Simulation summary

Task: estimate the r2SCAN+rVV10 result for H2O adsorbed on a full inhibitor layer of butanal (bound by butanal → C4H7O* + ½ H2; 4.0 per nm²) on bare W(110) (1.48 nm² cell).
Answer: shortest adsorbate–surface O–W distance (O of the adsorbate, W of the surface) 2.19 Å, shortest adsorbate–surface H–O distance (H of the adsorbate, O of the surface) 1.48 Å, relative lengthening of the molecule's most elongated O-H bond upon adsorption 6 % and net Bader charge of the adsorbed molecule 0.02 e